Computed values

Within HSEsol, a nanosheet of TaSe2 (two layers, parallel, Se over a deeper Se) is found to have a calculated band gap of 0.00 eV.
Within AM05, AuMgB4 in P6/mmm, no. 191 (1 + 1 superlattice) is found to have an energy of formation of 0.25 eV per atom.
CuAl2-type NiTa2 in I4/mcm, no. 140 was studied in SCAN+rVV10, where its energy of formation equals -0.25 eV per atom.
Within PET-OMat-S (machine-learned potential), YMg2SiGe in Cmme, no. 67 (2 + 2 superlattice) is found to have a shear modulus (Hill average) of 24.36 GPa, a Young's modulus (Hill average) of 64.73 GPa, a Poisson's ratio (Hill average) of 0.329, a longitudinal speed of sound in a polycrystal of 5.003 km/s, a transverse speed of sound in a polycrystal of 2.529 km/s and an elastic Debye temperature of 307.1 K.
Within mBEEF, RuTaSi in P-6m2, no. 187 is found to have a volume of 14.3 Å³ per atom.
LiBC in P63/mmc was studied in SevenNet-l3i5 (machine-learned potential), where its volume equals 7.7 Å³ per atom.
Sc2Te3 in I41md was studied in DFT (PBEsol) (remark: doubtful), where its hole mass (harmonic mean over directions) equals 0.769 m_e.
Mg4ZnSiAl4 in Pmma, no. 51 (2 + 2 superlattice) was studied in DFT (PBEsol), where its density equals 2.759 g/cm³, its mean distance to the nearest neighbour equals 2.774 Å, its mean distance from Zn to its 12 nearest neighbours equals 2.965 Å and its mean distance from Si to its 12 nearest neighbours equals 2.961 Å.
HfTaCr4 in F-43m was studied in DFT (PBEsol), where its density of states within about 0.4 eV of the Fermi level equals 0.732 states/eV per atom, its shear modulus (Hill average) equals 89.75 GPa, its Young's modulus (Hill average) equals 238.7 GPa, its elastic constant C11 equals 342.4 GPa, its elastic constant C12 equals 179.2 GPa and its elastic constant C44 equals 95.65 GPa.
HfRbCsF4Br2 in Cm, no. 8 (1 + 1 superlattice) was studied in PET-MAD-S 1.6+D3(BJ) (machine-learned potential) (remark: doubtful: it relaxed to a cell whose proportions differ from the given one's by over 8%), where its volume equals 25.0 Å³ per atom.
Within PET-OMat-S (machine-learned potential), PtPdNi2Si2 in P2_1/m, no. 11 (2 + 2 superlattice) is found to have a volume of 12.9 Å³ per atom.
GaHg2CuSe2S2 in Fmm2, no. 42 (1 + 1 superlattice) was studied in SevenNet-0 (machine-learned potential), where its energy of formation equals -0.34 eV per atom.